r²SCAN gives La2MnRu3As4 in No. 115 (in the La2MnCo3As4 lattice) an average DOS within approximately ±0.2 eV of the Fermi level of 0.635 states/eV per atom, an electron spin polarization in an energy window around EF of -0.25 % and a maximum spin magnetic moment on a single atom of 3.557 Bohr magnetons. rVV10 predicts that WSTe in No. 10 (in the TiSTe lattice) has an average DOS within approximately ±0.2 eV of the Fermi level of 0.534 states/eV per atom, a Voigt–Reuss–Hill shear modulus of 23.48 GPa, a polycrystalline Young's modulus (Hill) of 56.94 GPa and a ν (Hill average) of 0.212. GGA-PBEsol gives MgZrZn in No. 129 (applied [100]–[001] shear of +3%) an average DOS within approximately ±0.2 eV of the Fermi level of 0.554 states/eV per atom, a strain energy Es of 3.136 meV/atom and a shear stress σs of 1.725 GPa. GGA-PBEsol predicts that Sc4IrCu2Zn in No. 166 has an average DOS within approximately ±0.2 eV of the Fermi level of 0.681 states/eV per atom.